Within PBE+D3, Al2PSb (space group P-4m2) (at 1 GPa) is found to have an atomic volume of 24.4 Å³ per atom.